DFT results

1. freestanding ZrO2 membrane with (111) faces and 5 cation layers, derived from the polar oIII polymorph (Pca2_1), c-axis polarization, 2 H2O added to each side of the slab, in-plane cell area 46 Å²: PBEsol on r2SCAN+rVV10 geometries (remark: not checked against measurements; includes the effect of the field from its faces' net charge; it may have no barrier to the lower form; only metastable) surface excess energy per unit area relative to the parent crystal and gaseous H2O at 0 K, averaged over both sides 0.391 J/m^2, total energy referenced to the bulk monoclinic (P21/c) crystal and isolated H2O molecules at T = 0 K 164.1 meV per cation
2. a free-standing (101) film of 8 cation layers cut from polar orthorhombic (Pca21) HfO2, polar axis c, at -3% biaxial strain, bare, faces named by its polarization as cut: one-shot HSE06 on r2SCAN+rVV10 orbitals and geometries (remark: not checked against measurements; the film left that phase as it relaxed, and what it became depends on the search) surface excess energy per unit area, averaged over both sides and referenced to the equally strained crystal 1.654 J/m^2, formation energy from unstrained monoclinic (P21/c) bulk 601.8 meV per cation